First-principles data

Calculations on F on O's site in amorphous In-Ga-Zn oxide (In:Ga:Zn = 1:3:2) (at an O site originally bonded to Ga at 1.87 Å, In at 2.07 Å, In at 2.07 Å, Fermi level at the conduction band minimum, against ½F2 and ½O2) with HSE06 (remark: a learned potential made the glass; not checked against measurements; one site in one model; the ion has left its site, so it's more like an interstitial near a neutral vacancy) yield a formation energy (charge -1) of 0.02 eV.

With transition-state theory on optB88-vdW//r²SCAN+rVV10, we obtain for the reaction O-H* + HfCl4 → O-HfCl3* + HCl at a full inhibitor layer of butyl(dimethylamino)dimethylsilane (bound by SiMe2(nBu)(NMe2) + H* → SiC6H15* + C2H7N; 2.1 per nm²) on a-SiO2 (4.1 OH/nm²) (cell footprint 1.45 nm², gas pressure set to 10 Pa) (remark: not checked against measurements; an unconfirmed saddle; one patch of a glass that a learned potential made; the slab has a lower form; with estimated vibrations) a Arrhenius activation energy of the reaction from the adsorbed state (250 °C) of 0.82 eV, a log10 of the rate constant of the reaction from the adsorbed state in s⁻¹ (250 °C) of 5.2, a log10 of the reverse rate constant in s⁻¹ (250 °C) of 11.9 and a log10 of the reaction probability per collision (250 °C) of -3.5.